Simulation summary

- Na2SrOsO6 (space group #225): r2SCAN+D3(BJ) lowest optical phonon at the zone centre (negative if imaginary) -154.3 cm⁻¹, birefringence (extraordinary less ordinary index) 0.000
- Zr4AlC2As (space group P-6m2): r2SCAN+SOC density of states within about 0.2 eV of the Fermi level 0.440 states/eV per atom
- NaBrF2 (space group #194): r2SCAN+D3(BJ) calculated smallest direct gap 1.906 eV
- wurtzite magnesium selenide (space group #186): BEEF-vdW volume 27.2 Å³/atom
- Sr2TiNbO6 (space group I4/m), +3% uniaxial strain along [110]: AM05 calculated band gap 0.00 eV
- ZnAl2O4 spinel (space group Fd-3m), -1.5% uniaxial strain along [111]: PET-OMat-S (machine-learned potential) energy relative to the unstrained cell 2.315 meV/atom, uniaxial stress, positive in tension -5.042 GPa
- PtAlPb (space group #216): PBEsol elastic constant C44 20.21 GPa, Poisson's ratio (Hill average) 0.396, longitudinal speed of sound in a polycrystal 3.485 km/s, transverse speed of sound in a polycrystal 1.444 km/s, elastic Debye temperature 176.4 K
- Cd4HgZnS6 (space group #156), in the Cd4HgZnSe6 lattice: MACE-MPA-0 (machine-learned potential) (remark: without LO-TO splitting) top optical phonon 239 cm-1